First-principles data

According to DFT (r2SCAN), intermetallic Pm₃Au₅ [P6̄2m] has a mean atomic volume of 23.4 Å^3/atom.